Calculated properties

Crystal & Space group & Case & Functional & Result \\
\hline
Sc2InAlN4 & P4/mmm & (110) surface, 4.4 Å thick film & HSE06 & mean NN distance 2.075 Å; extent of the slab's atomic coordinates along the surface normal 2.330 Å; minimum distance between any two atoms 1.934 Å \\
Hf4MnFe3 & P4/mmm & (110) surface, 11.0 Å thick film & PBEsol & mean NN distance 2.630 Å; extent of the slab's atomic coordinates along the surface normal 8.872 Å; minimum distance between any two atoms 2.549 Å \\
SrMgIn3 & I-4m2 & (100) surface, 4.7 Å film & r2SCAN & mean NN distance 3.006 Å; extent of the slab's atomic coordinates along the surface normal 3.491 Å; minimum distance between any two atoms 2.875 Å \\
wurtzite AlAs & P6_3mc & (11-20) surface, 18.0 Å thick film & r2SCAN & mean NN distance 2.438 Å; extent of the slab's atomic coordinates along the surface normal 16.41 Å; minimum distance between any two atoms 2.392 Å \\
LiGaO2 & I-42d & (110) surface, 9.5 Å thick film & HSE06 & mean NN distance 1.830 Å; extent of the slab's atomic coordinates along the surface normal 8.011 Å; minimum distance between any two atoms 1.722 Å \\
Sr2PdAuIn4 & Amm2 & (010) surface, 6.8 Å thick film & r2SCAN & mean NN distance 2.896 Å; extent of the slab's atomic coordinates along the surface normal 4.824 Å; minimum distance between any two atoms 2.732 Å \\
ScTiSi & - & (001) film, about 7 Å thick (on the ordered crystal's own axes), with Y for the outermost Sc & PBEsol & mean NN distance 2.707 Å; thickness between the outermost atoms 5.316 Å; dNN between a substituted site and the rest of the film 2.841 Å \\
HfNb2Si2 & - & (100)-oriented film, thickness: approx. 10 Å, indexing: ordered cell, substitution: Ti for outermost Nb & PBEsol & mean NN distance 2.542 Å; thickness between the outermost atoms 8.760 Å; dNN between a substituted site and the rest of the film 2.536 Å \\
CuSnSb2 & I-42d & (110) surface, 4.3 Å thick film & r2SCAN & mean NN distance 2.714 Å; extent of the slab's atomic coordinates along the surface normal 2.333 Å; minimum distance between any two atoms 2.601 Å \\
CsPrS2 & R-3m & (11-20) surface, 8.4 Å thick film & PBEsol & mean NN distance 2.877 Å; extent of the slab's atomic coordinates along the surface normal 6.782 Å; minimum distance between any two atoms 2.650 Å \\
Hf4ZrC2N3 & C2/m & (100) surface, 4.7 Å thick film & r2SCAN & mean NN distance 2.064 Å; extent of the slab's atomic coordinates along the surface normal 3.350 Å; minimum distance between any two atoms 2.001 Å \\
SnSSe & P6_3mc & two-dimensional (2D) nanosheet, layer count 1 & r2SCAN+D3(BJ) & mean NN distance 2.627 Å; thickness between the outermost atoms 3.042 Å; length of lattice vector a 3.739 Å \\
Mn & P6_3/mmc & (0001) surface, 9.9 Å thick film & r2SCAN & mean NN distance 2.378 Å; extent of the slab's atomic coordinates along the surface normal 7.826 Å; minimum distance between any two atoms 2.357 Å \\
TlSe-type InGaSe2 & I4/mcm & (100) surface, 12.2 Å film & r2SCAN & mean NN distance 2.540 Å; extent of the slab's atomic coordinates along the surface normal 10.68 Å; minimum distance between any two atoms 2.410 Å \\
ScNiP & Pnma & (001) surface, 7.0 Å thick film & r2SCAN & mean NN distance 2.380 Å; extent of the slab's atomic coordinates along the surface normal 6.023 Å; minimum distance between any two atoms 2.226 Å \\
CsClF & I4/mmm & (110) surface, 6.0 Å thick film & HSE06 & mean NN distance 2.470 Å; extent of the slab's atomic coordinates along the surface normal 3.071 Å; minimum distance between any two atoms 2.051 Å \\
Sn2Te3 & R-3m & two-dimensional (2D) nanosheet, 2L & r2SCAN+rVV10 & mean NN distance 2.981 Å; thickness between the outermost atoms 17.75 Å; avg. interlayer spacing 10.44 Å \\
CeTi2O6 & P-31m & (11-20) surface, 5.1 Å thick film & HSE06 & mean NN distance 1.859 Å; extent of the slab's atomic coordinates along the surface normal 4.021 Å; minimum distance between any two atoms 1.796 Å \\
MgHfZrAg & - & (110)-oriented film, approximately 9 Å thick, with Au on the outermost Ag sites & PBEsol & mean NN distance 2.844 Å; thickness between the outermost atoms 6.813 Å; dNN between a substituted site and the rest of the film 2.729 Å \\
Hf3ZrBi2P2 & P3m1 & (11-20) surface, 7.6 Å film & r2SCAN & mean NN distance 2.613 Å; extent of the slab's atomic coordinates along the surface normal 6.501 Å; minimum distance between any two atoms 2.472 Å \\
Ag3SiTe4 & I-42m & (100) surface, 6.2 Å film & r2SCAN & mean NN distance 2.577 Å; extent of the slab's atomic coordinates along the surface normal 6.362 Å; minimum distance between any two atoms 2.507 Å \\
SrBiO3 & R-3 & (11-20) surface, 6.1 Å thick film & HSE06 & mean NN distance 2.122 Å; extent of the slab's atomic coordinates along the surface normal 5.266 Å; minimum distance between any two atoms 1.997 Å \\
TiMo8 & C2/m & (010) surface, 6.6 Å thick film & r2SCAN & mean NN distance 2.656 Å; extent of the slab's atomic coordinates along the surface normal 4.505 Å; minimum distance between any two atoms 2.598 Å \\
CoNi2Al2 & R-3m & (10-11) surface, 9.1 Å thick film & r2SCAN & mean NN distance 2.346 Å; extent of the slab's atomic coordinates along the surface normal 7.426 Å; minimum distance between any two atoms 2.298 Å \\